First-principles data

| crystal | method | remark | result |
|---|---|---|---|
| film of ScAl₃ (111) (Pm3̄m) on NiTe₂ (0001) (P3̄m1) | r2SCAN+rVV10 | - | work of separation 1.24 J/m²; shortest distance across 2.75 Å; contact potential -0.315 eV |
| film of PdCoO₂ (0001) (R3̄m) on V (111) (Im3̄m), lattice match 2 | r2SCAN+rVV10 | - | work of separation 5.58 J/m²; shortest distance across 2.25 Å; contact potential 0.622 eV |
| film of HoRh (110) (Pm3̄m) on BAs (110) (F4̄3m) | r2SCAN+rVV10 | this method failed a lab check: work of separation | work of separation 2.69 J/m² |
| Fm-3m MgS(100) on P-31m PbSb2O6(10-12) | r2SCAN+rVV10 | - | work of separation 1.08 J/m²; shortest distance across 1.98 Å; interface dipole -0.778 eV |
| film of Ta₂C (011̄1) (P3̄m1) on BP (110) (F4̄3m) | r2SCAN+rVV10 | this method failed a lab check: work of separation | work of separation 2.49 J/m² |
| film of CdP₂ (100) (Pna2₁) on Ta₃N₅ (110) (Cmcm) | r2SCAN+rVV10 | - | work of separation 1.00 J/m²; shortest distance across 2.33 Å; interface dipole -0.0793 eV |
| film of LiF (100) (Fm3̄m) on ZnS (110) (F4̄3m) | r2SCAN+rVV10 | - | work of separation 0.205 J/m²; shortest distance across 2.40 Å; interface dipole -1.29 eV |
| film of HfO₂ (001) (P4₂/nmc) on SrN₂O₆ (100) (Pa3̄) | r2SCAN+rVV10 | - | work of separation 0.629 J/m²; shortest distance across 2.41 Å; interface dipole -0.255 eV |